First-principles data

Compound  Functional  Remark  Result
homogeneous gas reaction in which TiF4 and Al(CH3)3 swap ligands to yield Ti(CH3)F3 and Al(CH3)2F  PW6B95-D3(BJ)//ωB97X-D3(BJ)  not checked against measurements  enthalpy change at 298 K from the separated reactants to the singlet activated complex of step 2 of 2 -48.5 kJ mol⁻¹
the gas-phase oxidative addition Ru(CO)3 + CH4 → RuH(CH3)(CO)3  CCSD(T)//ωB97X-D3(BJ)  the same calculation in ωB97M-V missed its lab check on activation energies; part of the path wasn't followed, so the barrier may be higher; its basis overbinds saddles with such heavy atoms, so the barrier is probably too low  ΔH‡(298 K) from separated reactants on the singlet surface -11.6 kJ mol⁻¹